Computed values

compound & space group & theory & remark & incompressibility [GPa] \\
\hline
MgHgZn$_{2}$Se$_{4}$ & P3m1, trigonal & MACE-MPA-0+D3(BJ) (machine-learned potential) & - & 54 \\
HfTi$_{2}$Al$_{4}$ & I4/mmm, tetragonal & GGA-PBEsol & - & 119 \\
Rh$_{2}$NiZn$_{4}$ & I4/mmm, tetragonal & GGA-PBEsol & - & 158 \\
CdZnGe2Sb4 & I-4 & DFT-LDA & - & 53 \\
Cu$_{4}$SnTe$_{4}$ & I-42m, tetragonal & PET-OMAD-S (machine-learned potential) & - & 53 \\
Zr$_{4}$Sc$_{2}$C$_{3}$ & C2/m, monoclinic & GGA-PBEsol & - & 113 \\
GeSnSSe & Cm & r²SCAN & doubtful: it relaxed to a cell whose proportions differ from the given one's by over 8% & 21 \\
MgTiIrGa & F-43m & GGA-PBEsol & - & 162 \\
MoNi2Si2 & P4/mbm & PET-OMat-S (machine-learned potential) & - & 205 \\
Gd$_{2}$AsN & P4/mmm, tetragonal & GGA-PBEsol & - & 100 \\
YCd$_{2}$AsO$_{6}$ & R3, rhombohedral & GGA-PBEsol & - & 158 \\
calcium pyrovanadate (Ca$_{2}$V$_{2}$O$_{7}$) & C2/m, monoclinic & PET-OMAD-S (machine-learned potential) & - & 75 \\
Ba$_{2}$In & I4/mcm, tetragonal & HSE & - & 16 \\
Mo2RhNi & P4/mmm & PET-OMAD-S (machine-learned potential) & - & 248 \\
Fe$_{2}$As$_{2}$O$_{7}$ & C2/m, monoclinic & PET-OMat-S (machine-learned potential) & doubtful: it relaxed to a cell whose proportions differ from the given one's by over 8% & 105 \\
ZnIn$_{2}$SiO$_{6}$ & R-3, rhombohedral & PET-OMat-S+D3(BJ) (machine-learned potential) & - & 160 \\